Calculations on Cs2Zr(AsO4)2 (space group P-3) with r2SCAN yield a number of electrons in occupied 4p states per As atom of 1.2, a DOS-weighted average of E − E_VBM over occupied As 4p states of -4.17 eV, a number of electrons in occupied 2p states per O atom of 5.0 and a DOS-weighted average of E − E_VBM over occupied O 2p states of -1.77 eV.
With r2SCAN, we obtain for Sr2Pd4CuGe3 (space group P-4m2) a Sr-site V_zz of -0.73 ×10²¹ V/m², a η_Q(Sr) of 0.10, a Sr NQCC (absolute value) of 5.35 MHz, a highest Sr NQR frequency of 0.891 MHz, a Cu-site V_zz of 2.00 ×10²¹ V/m² and a η_Q(Cu) of 0.00.
Calculations on RbTlGeS3 (space group C2/m) with HSE06 yield a calculated direct band gap of 2.96 eV, a calculated band gap in the presence of spin-orbit coupling of 2.51 eV and a calculated direct gap E_g,dir with spin-orbit coupling included of 2.92 eV.
Calculations on Au3Bi (space group P63/mmc) with r2SCAN yield a (ρλ)_max (worst transport axis) of 16.3 ×10⁻¹⁶ Ω m².
Calculations on KNaRe2O8 (space group C2/m) with r2SCAN yield an electron DOS mass m_de of 9.9 m0, a N_c at 300 K of 7.8e+20 cm⁻³, an energy separation to the next conduction band of 0.01 eV, a hole eff. mass of 6.4 m0, a density-of-states mass m_d* for holes of 18 m0 and a N_v at 300 K of 2e+21 cm⁻³.
Calculations on Pd3In8Ga (space group Pm-3m) with r2SCAN yield an In-site V_zz of 3.82 ×10²¹ V/m², a η_Q(In) of 0.00, an In NQCC (absolute value) of 71.3 MHz, a highest In NQR frequency of 11.9 MHz and a Ga-site V_zz of 0.00 ×10²¹ V/m².
With r2SCAN, we obtain for La4IrSn3 (space group Pmm2) an avg. Bader charge (La) of 1.32 e, an avg. Bader charge (Ir) of -1.80 e and an avg. Bader charge (Sn) of -1.16 e.
With r2SCAN, we obtain for Ac3NpO7 (space group Cmcm) an electron effective mass along c of 7.3 m0, a m_e*[010] of 15 m0 and an electron effective mass along [100] of 34 m0.
With r2SCAN, we obtain for MgMnSi (space group P4/nmm) a minimum manganese–silicon bond distance d_min of 2.49 Å and a minimum magnesium–silicon bond distance d_min of 2.74 Å.
Calculations on Hf6AgAs2 (space group P-62m) with r2SCAN yield a CIELAB lightness L* of 78, an a* of -1, a b* of 3 and a CIE 1976 a,b chroma of 4.
With r2SCAN, we obtain for CuGa5Se8 (space group P-42m) a G-modulus of 27.4 GPa, an elastic modulus of 68.4 GPa, a Poisson's ratio of 0.25, a mass density of 5.18 g/cc, a bulk modulus of 45.4 GPa and a universal anisotropy index A^U of 0.88.
With r2SCAN, we obtain for Na4Cr3VSe8 (space group R-3m) a minimum chromium–selenium bond distance d_min of 2.57 Å, a minimum vanadium–selenium bond distance d_min of 2.59 Å and a minimum sodium–selenium bond distance d_min of 2.95 Å.